Crystal	Symmetry	System	Theory	Remark	ΔEf [eV atom⁻¹]	measured
CaCu2As2	P-3m1	-	HSE06	doubtful: it includes the strain energy of another functional's geometry	-0.44	-
PbCdSnTe₃	Imm2, orthorhombic	-	PBEsol	-	-0.30	-
Ca6La3Al2GaN3	C2/m	-	r2SCAN	-	-0.77	-
TiMoC	R3m, rhombohedral	-	PBEsol	-	-0.47	-
AuBiOS	Cmme, orthorhombic	-	LDA	doubtful: it includes the strain energy of another functional's geometry	-0.82	-
Sr₄Ni₃PdIn₄	Pm, monoclinic	-	SevenNet-l3i5 (machine-learned potential)	-	-0.35	-
Ti₂TaNbMo₁₂	I4/mmm, tetragonal	-	PBEsol	-	-0.12	-
La₄Zn₂In	R-3m, rhombohedral	-	r2SCAN	-	-0.31	-
Li₃PO₄	I-42m, tetragonal	-	LDA	-	-2.67	Li3PO4 (phase not stated): formation enthalpy -2095.8 kJ/mol, or -2.7152 eV/atom (298.15 K)
Cs₂Ca₂H₂Cl₃F	Fmmm, orthorhombic	-	PBEsol	-	-1.88	-
Zr₃Ti₂Ir₃	P6₃/mcm, hexagonal	-	r2SCAN+SOC	-	-0.88	-
CaLaZn	I4mm	-	WC	doubtful: it includes the strain energy of another functional's geometry	-0.10	-
Nb₄B₇C	P-6m2, hexagonal	-	r2SCAN	-	-0.51	-
Pt₄S₃Se₅	Cm, monoclinic	atomically thin sheet, 1L	rVV10	-	-0.26	-
HfZrN	P3m1	-	PBEsol	-	-1.33	-
KLiCu₂Cl₄	I222, orthorhombic	-	r2SCAN	-	-1.37	-
NiV2Se6	C2/m	-	r2SCAN+rVV10	doubtful: it includes the strain energy of another functional's geometry	-0.61	-
Ca₂MgZnN	P4/mmm, tetragonal	-	PBEsol	-	-0.48	-
TaW₃Mo₈	Immm, orthorhombic	-	r2SCAN	-	-0.05	-
Zr3Pd4SbPAs2	Fmm2	-	rSCAN	doubtful: it includes the strain energy of another functional's geometry	-0.80	-
MgY2CoC	P4/mmm	-	r2SCAN	-	-0.25	-
HfZr₂Ti₂N₅	Immm, orthorhombic	-	SCAN+rVV10	doubtful: it includes the strain energy of another functional's geometry	-2.00	-
Zr₅Se₄	I4/m, tetragonal	-	SOGGA11	doubtful: it includes the strain energy of another functional's geometry	-1.29	-
Mg2TiCuZn2CdSi2	Amm2	-	PET-MAD-S 1.6 (machine-learned potential)	-	-0.15	-